Task: estimate the r2SCAN+D3(BJ) result for Bi substituting for V (site 2 of 2) in Mo2V2S3Se5 (Pm) (1 in 4).
Answer: ΔE_sub 4.9 eV

Task: estimate the PET-OMat-S (machine-learned potential) result for Mn1 Pt2 Sn4 (R-3m).
Answer: min. optical phonon freq. at Γ (imag. as negative) 47.00 1/cm

Task: estimate the vdW-DF-C09 result for the (001) surface of CrIr3 (Pmmn) (9.3 Å film).
Answer: work function φ 5.2 eV

Q: What does DFT-r2SCAN give for a neutral Ba monovacancy (VBa) (site 1 of 3) in Ba5 La1 O6 (C2/m) (36-atom simulation cell, with respect to the elemental phases)?
A: The ΔE_f is 0.9 eV.

Q: What does DFT-HSE06 give for the (001) surface of TaMo (Pmmm) (11.4 Å film) (remark: doubtful: it includes the strain energy of another functional's geometry)?
A: The specific surface energy is 2.9 J/m².

Q: What does vdW-DF2 give for TaTiRu2Ni2Pt2 (Cmmm)?
A: The average DOS within approximately ±0.4 eV of the Fermi level is 0.824 states/eV per atom.

Task: estimate the DFT-r2SCAN result for Ta substituting for Zr in Zr2Pd9Al (P4/mmm) (1 in 4).
Answer: ΔE_sub 1.4 eV

Task: estimate the optB88-vdW result for Al19 La7 Pt28 Sn2 (P1) (dopants far apart).
Answer: average DOS within approximately ±0.4 eV of the Fermi level 0.310 states/eV per atom

Q: What does DFT-HSE06 give for As1 Ce1 Ni1 (P-6m2)?
A: The average DOS within approximately ±0.4 eV of the Fermi level is 0.204 states/eV per atom, the spin polarisation of the electronic states near the Fermi level is 26.95 % and the largest atomic spin magnetic moment is 0.977 μ_B.

Task: estimate the N12 result for VIn15 (Immm) (close pair) (remark: doubtful: it includes the strain energy of another functional's geometry).
Answer: E(pair) − E(isolated defects) -0.502 eV

Q: What does DFT-r2SCAN give for an Al atom occupying an In lattice site (AlIn) (site 2 of 3) in Ag1 Ba2 In4 Zn3 (C222) (on 1 of 12 sublattice sites)?
A: The ΔE_sub is 0.4 eV.

Task: estimate the r2SCAN+D3(BJ) result for a neutral Mg-on-W antisite defect (MgW) in Mg1 Pd6 W1 (P4/mmm) (32-atom host supercell).
Answer: average DOS within approximately ±0.4 eV of the Fermi level 0.535 states/eV per atom

Q: What does DFT-r2SCAN give for a Sc atom occupying a Ni lattice site (ScNi) in 2H-barium nickel trioxide (on 1 of 6 sublattice sites)?
A: The lattice constant a is 5.682 Å, the c lattice constant is 4.878 Å, the doped-site bond distance d_avg, averaged over the 6 nearest neighbours is 2.082 Å and the volume change per atom is 3.241 %.

Task: estimate the DFT-HSE06 result for a Nb atom occupying a Ge lattice site (NbGe) (6-fold site) in post-titanite CaGe2O5 (on 1 of 8 sublattice sites).
Answer: lattice constant a 7.396 Å, b-axis length 8.311 Å, c lattice constant 5.827 Å, doped-site bond distance d_avg, averaged over the 6 nearest neighbours 2.022 Å and volume change per atom 3.112 %

Q: What does DFT-HSE06 give for a neutral Lu monovacancy (VLu) (site 2 of 2) in Ca1 Lu2 Po4 (P2/m) (28-atom simulation cell, with respect to the elemental phases) (remark: doubtful: it includes the strain energy of another functional's geometry)?
A: The ΔE_f is 5.2 eV.

Q: What does DFT-r2SCAN give for a neutral Ga vacancy (site 1 of 3) in Ga3Al4P6As (Cm) (28-atom cell)?
A: The average outward breathing displacement of the defect's nearest neighbours is 0.002 Å and the maximum host-atom displacement is 0.054 Å.